Y3InBr3 [Pm-3m]; r²SCAN; phonon-limited resistivity at room temperature along the most conductive direction (r2SCAN): 38.17 micro-ohm cm; resistivity anisotropy ρ_max/ρ_min (r2SCAN): 1; electron-phonon resistivity at 77 K in the Ziman approximation: 6.87 micro-ohm cm; r2SCAN phonon-limited TCR at room temperature: 0.35 % per K; Drude momentum relaxation time at room temperature calculated with r²SCAN: 17.9 fs; intraband plasma energy at the r2SCAN level: 2.68 eV
hexagonal YGa2 [P6/mmm, no. 191]; r²SCAN; phonon-limited resistivity at room temperature along the most conductive direction (r2SCAN): 23.10 micro-ohm cm; resistivity anisotropy ρ_max/ρ_min (r2SCAN): 2; phonon contribution to the resistivity at 77 K (Ziman formula, r2SCAN meta-GGA): 5.55 micro-ohm cm; r2SCAN phonon-limited TCR at room temperature: 0.35 % per K; Drude momentum relaxation time at room temperature calculated with r²SCAN: 7.7 fs; intraband plasma energy at the r2SCAN level: 4.78 eV
trigonal CoNiBeSi2 [P3m1, no. 156]; r²SCAN; phonon-limited resistivity at room temperature along the most conductive direction (r2SCAN): 6.23 micro-ohm cm; resistivity anisotropy ρ_max/ρ_min (r2SCAN): 1.54; phonon contribution to the resistivity at 77 K (Ziman formula, r2SCAN meta-GGA): 0.46 micro-ohm cm; relative temperature coefficient of the electron-phonon resistivity, d(ln ρ)/dT, at room temperature: 0.44 % per K; Drude momentum relaxation time at room temperature calculated with r²SCAN: 27.8 fs; intraband plasma energy at the r2SCAN level: 4.99 eV
Heusler Ru2TiAl [Fm-3m, no. 225]; r²SCAN; phonon-limited resistivity at room temperature along the most conductive direction (r2SCAN): 23.12 micro-ohm cm; resistivity anisotropy ρ_max/ρ_min (r2SCAN): 1; phonon contribution to the resistivity at 77 K (Ziman formula, r2SCAN meta-GGA): 2.65 micro-ohm cm; r2SCAN phonon-limited TCR at room temperature: 0.38 % per K; Drude relaxation time at room temperature: 8.9 fs; intraband plasma energy at the r2SCAN level: 4.87 eV
cubic LiPt2Be [Fm-3m, no. 225]; r²SCAN; phonon-limited resistivity at room temperature along the most conductive direction (r2SCAN): 2.69 micro-ohm cm; resistivity anisotropy ρ_max/ρ_min (r2SCAN): 1; electron-phonon resistivity at 77 K in the Ziman approximation: 0.39 micro-ohm cm; r2SCAN phonon-limited TCR at room temperature: 0.397 % per K; Drude momentum relaxation time at room temperature calculated with r²SCAN: 30.0 fs; intraband plasma energy at the r2SCAN level: 7.79 eV
cubic LuCuZnIn [F-43m, no. 216]; r²SCAN; phonon-limited resistivity at room temperature along the most conductive direction (r2SCAN): 10.07 micro-ohm cm; resistivity anisotropy ρ_max/ρ_min (r2SCAN): 1; phonon contribution to the resistivity at 77 K (Ziman formula, r2SCAN meta-GGA): 2.03 micro-ohm cm; r2SCAN phonon-limited TCR at room temperature: 0.346 % per K; Drude momentum relaxation time at room temperature calculated with r²SCAN: 12.8 fs; intraband plasma energy at the r2SCAN level: 6.16 eV
LaCuSi [P-6m2]; r²SCAN; phonon-limited resistivity at room temperature along the most conductive direction (r2SCAN): 49.04 micro-ohm cm; resistivity anisotropy ρ_max/ρ_min (r2SCAN): 3.1; phonon contribution to the resistivity at 77 K (Ziman formula, r2SCAN meta-GGA): 10.48 micro-ohm cm; r2SCAN phonon-limited TCR at room temperature: 0.361 % per K; Drude momentum relaxation time at room temperature calculated with r²SCAN: 11.2 fs; intraband plasma energy at the r2SCAN level: 2.63 eV
rhombohedral TiBH [R-3m, no. 166]; r²SCAN; phonon-limited resistivity at room temperature along the most conductive direction (r2SCAN): 11.31 micro-ohm cm
tetragonal HfTi2Os3 [P4/mmm, no. 123]; r²SCAN; phonon-limited resistivity at room temperature along the most conductive direction (r2SCAN): 4.84 micro-ohm cm; resistivity anisotropy ρ_max/ρ_min (r2SCAN): 1.19; phonon contribution to the resistivity at 77 K (Ziman formula, r2SCAN meta-GGA): 0.61 micro-ohm cm; r2SCAN phonon-limited TCR at room temperature: 0.384 % per K; Drude relaxation time at room temperature: 61.7 fs; intraband plasma energy at the r2SCAN level: 3.94 eV
hexagonal CaTl2 [P6_3/mmc, no. 194]; r²SCAN; phonon-limited resistivity at room temperature along the most conductive direction (r2SCAN): 43.07 micro-ohm cm; resistivity anisotropy ρ_max/ρ_min (r2SCAN): 1.2; phonon contribution to the resistivity at 77 K (Ziman formula, r2SCAN meta-GGA): 10.32 micro-ohm cm; r2SCAN phonon-limited TCR at room temperature: 0.34 % per K; Drude momentum relaxation time at room temperature calculated with r²SCAN: 12.3 fs; intraband plasma energy at the r2SCAN level: 2.96 eV
cubic NiRhBe2 [Fm-3m, no. 225]; r²SCAN; phonon-limited resistivity at room temperature along the most conductive direction (r2SCAN): 3.81 micro-ohm cm; resistivity anisotropy ρ_max/ρ_min (r2SCAN): 1; phonon contribution to the resistivity at 77 K (Ziman formula, r2SCAN meta-GGA): 0.39 micro-ohm cm; r2SCAN phonon-limited TCR at room temperature: 0.424 % per K; Drude momentum relaxation time at room temperature calculated with r²SCAN: 29.0 fs; intraband plasma energy at the r2SCAN level: 6.65 eV
hexagonal HfBe5 [P6/mmm, no. 191]; r²SCAN; phonon-limited resistivity at room temperature along the most conductive direction (r2SCAN): 26.64 micro-ohm cm; resistivity anisotropy ρ_max/ρ_min (r2SCAN): 1.01; electron-phonon resistivity at 77 K in the Ziman approximation: 3.31 micro-ohm cm; r2SCAN phonon-limited TCR at room temperature: 0.44 % per K; Drude momentum relaxation time at room temperature calculated with r²SCAN: 12.4 fs; intraband plasma energy at the r2SCAN level: 3.84 eV